First-principles data

compound; space group; system; method; remark; result
YCuO3; Pnma; (100) surface, 6.2 Å film; PBEsol; -; surface energy σ 1.08 J/m²
V3AgS6 (vanadium silver sulfide); R-3; (11-20) surface, 8.2 Å film; vdW-DF-cx; doubtful: the cells may differ in a second way, such as a distortion that only some of them made, so their differences needn't come from the stated change; DOS near EF (about ±0.2 eV) 0.523 states/eV per atom
As2 Ga3 In1 P2; Pmm2; -; DD-r2SCANH; -; "calculated largest energy gap near the Fermi level 1.380 eV; calculated gap between the highest occupied and lowest unoccupied levels 1.380 eV"
MgCd2Zn3S6 (magnesium cadmium zinc sulfide); P3m1; -; HSE06; -; "calculated largest energy gap near the Fermi level 2.580 eV; calculated gap between the highest occupied and lowest unoccupied levels 2.580 eV"
S5 Sc5 Se1(100) surface; C2/m; 16.4 Å film; PBEsol; -; DOS near EF (about ±0.2 eV) 0.401 states/eV per atom
Rb3NiO2 (rubidium nickel oxide); P41212; neutral V(Rb) center (12-fold site), 24-atom cell; r2SCAN; -; "total magnetic moment per cell 5 μ_B; largest local magnetic moment (spin contribution) 1.049 μ_B"
La3Rh4Ga2 intermetallic; C2/m; neutral La(i) center, 27-atom cell, from the pure elements; r2SCAN; -; formation energy 1.90 eV
Al3 In3 N1 P5; P3m1; Hg(In) center (next to 3 N and 1 P), 16.7% Hg; r2SCAN; -; "a 3.927 Å; c lattice constant 19.21 Å; doped-site bond distance d_avg, averaged over the 4 nearest neighbours 2.398 Å; volumetric strain based on volume per atom 0.440 %"